Simulation summary

With SevenNet-0 (machine-learned potential), we obtain for Sc₂TaNbSe₆ [R3] (+2% equibiaxial strain in (0001)) a mean atomic volume of 23.4 Å³ per atom.